MgY2Cu2 (P4/mbm, No. 127), neutral native yttrium interstitial (Y_i), 30-atom cell, chemical potentials of the pure elements by HSE (remark: doubtful: it includes the strain energy of another functional's geometry) -> energy of formation 1.7 eV
Sr2Rh5Zn5 (Pmmm, No. 47), neutral interstitial boron (B_i), 24-atom cell, chemical potentials of the pure elements by HSE (remark: doubtful: it includes the strain energy of another functional's geometry) -> energy of formation 0.0 eV